Calculated properties

| Crystal | Space group | System | Theory | Remark | Result | expt. |
|---|---|---|---|---|---|---|
| InSnO₂ | I4/mmm | - | r²SCAN | - | volume 18.1 Å3/atom | - |
| Cu2MgSiSe4 | Pmn21 | (010) surface | r²SCAN | - | specific surface energy 0.21 J/m2 | - |
| W₆Mo₄Tc₃Al | P4/mmm | - | GGA-PBEsol | - | density ρ 14.18 g/cm^3; signed distance to the hull of all other phases (positive above) 19 meV per atom; DOS(EF) 0.58 per eV per atom | - |
| MgTi₄N₅ | I4/m | - | r²SCAN | - | calculated electronic band gap 0.00 eV | - |
| Sr4NiIn | P-1 | wavelength: 633, thickness: 10 | r²SCAN | - | average 400–700 nm optical absorption per particle volume for a small spherical nanoparticle in water 30.3 μm² per μm³; average 700–1350 nm optical absorption per particle volume for a small spherical nanoparticle in water 7.3 μm² per μm³; avg. imaginary dielectric constant from band-to-band transitions (800–2500 nm) 30.0 | - |
| Fe₂VF₆ | P4₂/mnm | temperature: 300, grain: 50, mass of: V, mass: 184.0 | Boltzmann equation in r2SCAN+U, with V's mass set to 184 | without scattering by spins | lattice thermal conductivity along the b axis at 300 K (BTE, r2SCAN+U) with the atomic mass of one element modified 6.44 W/m·K; r²SCAN+U Boltzmann transport lattice thermal conductivity κ_lat along c at 300 K with one element assigned a different mass 7.14 W/m·K; directionally averaged κL (300 K, 50 nm grains, r²SCAN+U phonon BTE, one element's mass modified) 3.76 W/m·K | - |
| K₂GeH₃ | P3m1 | - | r2SCAN, for the best-conducting or the mean polarisation | - | interband onset energy (interband ε₂ = 1, best-conducting or average polarisation) 0.65 eV; lowest plasmon excitation energy (polarization-averaged or polarized along the best-conducting direction) 1.70 eV | - |
| CrTi₂V₂O₈ | P1 | - | r2SCAN+U with the gap of HSE06, with independent particles | - | film k at 193 nm 1.04; Re(ñ) of the film at 193 nm 2.41 | - |
| Mg4B6O13 | I-43m | - | r²SCAN | - | ε_elec from r2SCAN 2.71 | - |
| RbTlVO3 | P21/m | - | r2SCAN+U | - | volume 20.2 Å3/atom | - |
| CaCu₂Si₂ | I4/mmm | pair: Cu Si | PET-MAD, in a cluster expansion on structures that the potential relaxed and DFT didn't | or higher | onset temperature of the fully disordered phase (ML-potential cluster expansion) 4000 K | - |
| TiGeO₄ | Pmn2₁ | - | r²SCAN | - | net magnetic moment μ 0.00 μB per atom | - |
| K₂NaSbSe₂S₂ | Fmm2 | - | DD-r2SCANH with spin-orbit coupling | - | calculated electronic band gap 3.39 eV | - |
| SnGeS2 | Pmn21 | - | HSE06 | - | calculated electronic band gap 1.22 eV | - |
| Pb3CdS4 | Pm-3m | - | r2SCAN+rVV10 | - | density ρ 7.23 g/cm^3; signed distance to the hull of all other phases (positive above) 68 meV per atom; cohesive energy 3.50 eV per atom; DOS(EF) 0.06 per eV per atom | - |
| CdI2-type silicon(IV) sulfide | P3̄m1 | - | HSE06+D3 | - | calculated direct gap Eg^dir 2.89 eV; density ρ 2.97 g/cm^3; signed distance to the hull of all other phases (positive above) 39 meV per atom | SiS2 (orthorhombic, Ibam): density = 2.02 g/cm³ |
| TaW₈ | I4/mmm | - | r²SCAN | - | net magnetic moment μ 0.00 μB per atom | - |
| LaVO₄ (lanthanum orthovanadate) | I4₁/amd | temperature: 300 | Boltzmann equation in PET-MAD, on a structure that the potential relaxed and DFT didn't | - | ratio of coherences' conductivity κC to total lattice thermal conductivity at 300 K (Boltzmann equation, machine-learned force field) 4.89 %; MLIP-BTE ratio of four-phonon to total scattering for heat-conducting modes at T = 300 K 10.4 %; phonon mean-free-path at a normalised accumulated thermal conductivity of 0.5 at 300 K (Peierls–Boltzmann equation, ML interatomic potential) 28.3 nm; phonon thermal conductivity along a at 300 K from the BTE with MLIP force constants 5.41 W/m·K; κph,b (300 K, MLIP + BTE) 5.41 W/m·K; κL,c(300 K) from MLIP + phonon BTE 8.82 W/m·K | - |
| MgMnTi₃O₈ | R3m | - | r2SCAN+U | - | B0 141 GPa | - |
| CaCu₇O₈ | P4₂/m | - | r2SCAN+U | - | modulus of rigidity 49 GPa; modulus of elasticity 134 GPa | - |
| CaAg₂O₄ | I4₁/a | - | r²SCAN | - | density ρ 5.99 g/cm^3; signed distance to the hull of all other phases (positive above) -61 meV per atom; cohesive energy 3.85 eV per atom | - |
| Fe₅OsBe₄Si₆ | P4/mmm | - | GGA-PBEsol | - | B0 232 GPa | - |
| Cu13Mg3Co4Pt3Rh3O26 | R3 | - | r2SCAN+U | - | volume 11.1 Å3/atom | - |
| Zr₂BN | Cmcm | spin-orbit: if heavy | r²SCAN | - | minimum eigenvalue of the electron-phonon resistivity tensor ρe-ph at 300 K 25.67 micro-ohm cm; ρ_max/ρ_min over crystal directions 1.46; phonon-limited resistivity at 77 K from the Ziman formula (r2SCAN, including any spin-orbit correction) 2.76 micro-ohm cm; d ln ρe-ph/dT at T = 300 K (r2SCAN, SOC-corrected where applicable) 0.440 % per K; Drude momentum relaxation time of electrons at 300 K in r2SCAN, with any spin-orbit coupling correction included 10.7 fs; r2SCAN plasma energy including any spin-orbit correction 3.79 eV | - |